First-principles data

When calcium replacing lanthanum (Ca<sub>La</sub>) in beta-LaYbS<sub>3</sub> (substituted fraction x = 1/6) is calculated with PBEsol, the energy of substitution is 1.70 eV.
We ran PBEsol+D3(BJ) on germanium replacing arsenic (Ge<sub>As</sub>) in orthorhombic In<sub>3</sub>AsSSe<sub>2</sub> (Pmn2<sub>1</sub>, orthorhombic) (substituted fraction x = 1/4) (remark: doubtful: it includes the strain energy of another functional's geometry) and found that its energy of substitution is 0.92 eV.
We ran r2SCAN on indium replacing titanium (In<sub>Ti</sub>) in monoclinic Ti<sub>2</sub>MnSe<sub>6</sub> (C2/m, monoclinic) (substituted fraction x = 1/6) (remark: doubtful: it includes the strain energy of another functional's geometry) and found that its energy of substitution is 3.05 eV.
When S substituting for Se in Y2TeSe (P63/mmc) (1 in 8) is calculated with PBEsol, the energy of substitution is -0.60 eV.